DFT results

- amorphous InGaZnO4 (cooled at 3 K/ps), O atom (neighbours Ga at 1.86 Å (which has 4 O), Zn at 2.00 Å (5 O), Zn at 2.09 Å (4 O), In at 2.11 Å (5 O); 3.54 Å from the defect) at interstitial H (charge -1; as H on metal; nearest metals Zn at 1.8 Å, In at 1.9 Å, Zn at 2.5 Å, In at 3.4 Å and Zn at 3.5 Å): LAK ΔSCF on r2SCAN geometries (remark: not checked against measurements; a learned potential made the glass; usually not the lowest form at this charge; includes a lasting rearrangement of the glass; without the cell's charged background, about 0.2 eV higher per unit of positive charge) core-level O 1s binding-energy shift (relative to its element's mean in the defect-free film) 0.75 eV